With vdW-DF3-opt2, we obtain for β-Y2Si2O7 (C2/m, #12) ((100) in-plane biaxial strain of +0.75%) an energy relative to the unstrained cell of 0.789 meV/atom and a mean in-plane stress, positive in tension of 1.382 GPa. Calculations on rock-salt PbSe (Fm-3m, #225) ((110) in-plane biaxial strain of +0.5%) with rev-vdW-DF2 yield an energy relative to the unstrained cell of 0.383 meV/atom and a mean in-plane stress, positive in tension of 0.463 GPa. With PET-OMat-S (machine-learned potential), we obtain for chalcopyrite BeSiN2 (+1.5% biaxial strain parallel to (100), zero out-of-plane strain) an energy relative to the unstrained cell of 6.054 meV/atom and a mean in-plane stress, positive in tension of 7.420 GPa. Calculations on ZrSc2CaO6 (R3, #146) (+3.6% shear, axes [11-20] and [0001]) with rigid-ion Morse (force field) yield an energy relative to the unstrained cell of 4.557 meV/atom and a shear stress of 3.214 GPa. With r²SCAN+D4, we obtain for Mg2Cd3Te5 (I-4m2) (+2.4% uniaxial strain along [100]) an energy relative to the unstrained cell of 2.299 meV/atom and a uniaxial stress, positive in tension of 0.893 GPa. Calculations on HgCdSTe (Cm, #8) (+2.4% shear, axes [010] and [001]) with r2SCAN yield an energy relative to the unstrained cell of 0.832 meV/atom and a shear stress of 0.370 GPa. Calculations on Al5P3Sb2 (R3m) (-3% biaxial strain in the (10-10) plane) with PBEsol yield an energy relative to the unstrained cell of 18.03 meV/atom and a mean in-plane stress, positive in tension of -4.137 GPa. Calculations on GeS2 (I-42d, #122) (ε_[110] = +1.2%, uniaxial) with PBEsol yield an energy relative to the unstrained cell of 0.175 meV/atom and a uniaxial stress, positive in tension of 0.205 GPa. Calculations on HP-Bi2O3 ((10-10) in-plane biaxial strain of +1.6%) with OFR2 yield an energy relative to the unstrained cell of 2.065 meV/atom and a mean in-plane stress, positive in tension of 1.490 GPa. Calculations on Hg2GeTe4 (I-4, #82) (+3.38% shear, axes [001] and [100]) with MACE-MPA-0+D3(BJ) (machine-learned potential) yield an energy relative to the unstrained cell of 2.094 meV/atom and a shear stress of 0.614 GPa. With PBEsol, we obtain for AgCNS (Pnnm, #58) ((001) in-plane biaxial strain of +1.5%) an energy relative to the unstrained cell of 0.628 meV/atom and a mean in-plane stress, positive in tension of 0.321 GPa. With LDA, we obtain for hexagonal diamond Si ((0001) in-plane biaxial strain of +0.75%) an energy relative to the unstrained cell of 1.571 meV/atom and a mean in-plane stress, positive in tension of 1.704 GPa. With rev-vdW-DF2, we obtain for 2H-WSe2 (ε_[11-20] = +1%, uniaxial) an energy relative to the unstrained cell of 0.950 meV/atom and a uniaxial stress, positive in tension of 1.752 GPa. Calculations on CsCl-type InPd (uniaxial [110] strain of +1.6%, laterally clamped) with SevenNet-l3i5 (machine-learned potential) yield an energy relative to the unstrained cell of 1.909 meV/atom and a uniaxial stress, positive in tension of 2.063 GPa. Calculations on SiC (C2/m) (-3.6% uniaxial strain along [100]) with LDA yield an energy relative to the unstrained cell of 18.54 meV/atom and a uniaxial stress, positive in tension of -15.40 GPa. Calculations on Sc3AsS2Se4 (Cm) (+2.25% uniaxial strain along [010]) with rVV10 yield an energy relative to the unstrained cell of 3.344 meV/atom and a uniaxial stress, positive in tension of 2.010 GPa. With PET-MAD-S 1.6 (machine-learned potential), we obtain for SnSSe (I4_1md, #109) (ε_[110] = +1%, uniaxial) an energy relative to the unstrained cell of 0.302 meV/atom and a uniaxial stress, positive in tension of 0.414 GPa. With PBEsol+D3(BJ), we obtain for ZnSiPSb (Cc, #9) ((001) in-plane biaxial strain of -0.75%) an energy relative to the unstrained cell of 0.815 meV/atom and a mean in-plane stress, positive in tension of -0.825 GPa. Calculations on Re2NbZr (P4/mmm, #123) (+1.12% shear, axes [100] and [001]) with PET-OMAD-S (machine-learned potential) yield an energy relative to the unstrained cell of 0.463 meV/atom and a shear stress of 0.818 GPa. Calculations on Ba4As2HBr (R-3m) (+3% biaxial strain in the (0001) plane) with r²SCAN+D4 yield an energy relative to the unstrained cell of 7.564 meV/atom and a mean in-plane stress, positive in tension of 1.064 GPa. Calculations on w-BN (+1% biaxial strain parallel to (11-20), zero out-of-plane strain) with non-SCC DFTB (tight binding) yield an energy relative to the unstrained cell of 2.798 meV/atom and a mean in-plane stress, positive in tension of 6.839 GPa. Calculations on Cu3AgCl4 (I-42m) (+1.6% biaxial strain in the (001) plane, other dimensions held) with r²SCAN+D4 yield an energy relative to the unstrained cell of 3.481 meV/atom and a mean in-plane stress, positive in tension of 1.636 GPa. With rVV10, we obtain for Tl2ICl (Amm2, #38) ((001) in-plane biaxial strain of -1%) an energy relative to the unstrained cell of 1.043 meV/atom and a mean in-plane stress, positive in tension of -0.471 GPa. With r2SCAN, we obtain for Rb4I3BrF4 (Amm2) (+0.5% uniaxial strain along [001]) an energy relative to the unstrained cell of 0.113 meV/atom and a uniaxial stress, positive in tension of 0.245 GPa. With vdW-DF2, we obtain for In4P2AsSb (P3m1, #156) (-3% biaxial strain parallel to (0001), zero out-of-plane strain) an energy relative to the unstrained cell of 18.57 meV/atom and a mean in-plane stress, positive in tension of -3.265 GPa. With PBEsol, we obtain for zinc-blende GaSb (F-43m) (+2.25% shear strain between [110] and [001]) an energy relative to the unstrained cell of 1.606 meV/atom and a shear stress of 0.845 GPa. Calculations on Co3TaTi4 (P4/mmm, #123) (ε_[110] = -0.8%, uniaxial) with PET-OMat-S (machine-learned potential) yield an energy relative to the unstrained cell of 0.373 meV/atom and a uniaxial stress, positive in tension of -1.034 GPa. Calculations on InSc2N3 (P-3m1, #164) ((0001) in-plane biaxial strain of -3.6%) with r2SCAN yield an energy relative to the unstrained cell of 50.18 meV/atom and a mean in-plane stress, positive in tension of -19.52 GPa. With MACE-MPA-0 (machine-learned potential), we obtain for PdNiRh4La2B2 (I4/mmm, #139) (ε_[001] = +3%, uniaxial) an energy relative to the unstrained cell of 6.903 meV/atom and a uniaxial stress, positive in tension of 4.647 GPa. Calculations on TlRb2NaF6 (R-3, #148) ((0001) in-plane biaxial strain of -2.25%) with TM yield an energy relative to the unstrained cell of 4.326 meV/atom and a mean in-plane stress, positive in tension of -1.524 GPa. Calculations on K2NiF4-type SnBa2O4 ((001) in-plane biaxial strain of -1.6%) with PET-OMat-S (machine-learned potential) yield an energy relative to the unstrained cell of 4.980 meV/atom and a mean in-plane stress, positive in tension of -2.997 GPa. Calculations on CsBrF2 (R-3m, #166) ((0001) in-plane biaxial strain of +1.5%) with MACE-MPA-0 (machine-learned potential) yield an energy relative to the unstrained cell of 0.370 meV/atom and a mean in-plane stress, positive in tension of 0.160 GPa.